First-principles data

In the lab, Co (fcc, Fm-3m) shows a work function of 5 eV.
Q: What does DFT (LDA) give for a (110) slab of Co (cobalt) [Fm-3m] (5.0 Å film)?
A: The workfunction is 4.73 eV.

Q: What does DFT-PBEsol give for ordered Sn0.5Ge0.5 [Pmma]?
A: The unit-cell edge length a is 4.304 Å, the lattice parameter b is 4.321 Å and the c lattice constant is 6.145 Å.

Q: What does vdW-DF2 give for the (010) surface of NiSi [Pmmn] (6.5 Å film)?
A: The DOS near E_F (about ±0.2 eV) is 0.379 states/eV per atom.

Q: What does r2SCAN+rVV10 give for ordered PdSn0.5Ge0.5 [Pmn2_1]?
A: The calculated E_g is 0.00 eV.